compound & method & energy of the highest-frequency phonon mode [meV] \\
\hline
α-LaC$_{2}$ & DFT-r2SCAN & 220 \\